Simulation summary

## Hf2Nb2CrN5 in R3m
DFT-PBEsol results
net moment: 0.20 μB per atom

## InAl2P2As in P3m1
DFT-PBE results
remark: doubtful
static permittivity: 12.5

## Ca2SrTi3O9 in Amm2, ε_[100] = -3%, uniaxial
DFT-PBE results
hole mass (harmonic mean over directions): 1.261 m_e

## MoVTe4 in P-6m2
DFT-PBE results
density of states within about 0.2 eV of the Fermi level: 0.193 states/eV per atom
spin polarisation near the Fermi level: -33.34 %
largest spin moment on one atom: 1.252 μB

## Ca3ZnO4 in Pm-3m
DFT-PBEsol results
remark: doubtful: it includes the strain energy of another functional's geometry
energy of formation: -2.56 eV per atom

## MgTe in F-43m
PET-OMAD-S (machine-learned potential) results
shear modulus (Hill average): 8.99 GPa
Young's modulus (Hill average): 25.10 GPa
elastic constant C11: 46.53 GPa
elastic constant C12: 37.20 GPa
elastic constant C44: 13.91 GPa
Poisson's ratio (Hill average): 0.396

## Ag3Cu3Sn2 in Amm2, biaxial ε_∥ = +2%, (010) plane
DFT-PBE results
density of states within about 0.2 eV of the Fermi level: 0.292 states/eV per atom
mean in-plane stress, positive in tension: 1.910 GPa

## CaCdBr4 in P2/m, ε_[001] = +3%, uniaxial
HSE06@PBE results
computed band gap: 4.06 eV